Computed values

LaRu2SiP [I4mm] | r²SCAN | orbital-resolved DOS at EF for La 5d (eV⁻¹ per La atom) 0.69 | orbital-resolved DOS at EF for La 4f (eV⁻¹ per La atom) 0.082 | orbital-resolved DOS at EF for Ru 4d (eV⁻¹ per Ru atom) 0.42 | orbital-resolved DOS at EF for Si 3p (eV⁻¹ per Si atom) 0.20 | orbital-resolved DOS at EF for P 3p (eV⁻¹ per P atom) 0.18
ZrAgZn11 [C2/m] | r²SCAN | orbital-resolved DOS at EF for Zr 4d (eV⁻¹ per Zr atom) 0.87 | orbital-resolved DOS at EF for Ag 4d (eV⁻¹ per Ag atom) 0.028 | orbital-resolved DOS at EF for Zn 3d (eV⁻¹ per Zn atom) 0.005
TaNbNiPt [P4mm] | r²SCAN | orbital-resolved DOS at EF for Ta 5d (eV⁻¹ per Ta atom) 0.47 | orbital-resolved DOS at EF for Nb 4d (eV⁻¹ per Nb atom) 0.61 | orbital-resolved DOS at EF for Ni 3d (eV⁻¹ per Ni atom) 0.27 | orbital-resolved DOS at EF for Pt 5d (eV⁻¹ per Pt atom) 0.17
Nb2As [Pnma] | r²SCAN | orbital-resolved DOS at EF for Nb 4d (eV⁻¹ per Nb atom) 0.69 | orbital-resolved DOS at EF for As 4s (eV⁻¹ per As atom) 0.017 | orbital-resolved DOS at EF for As 4p (eV⁻¹ per As atom) 0.088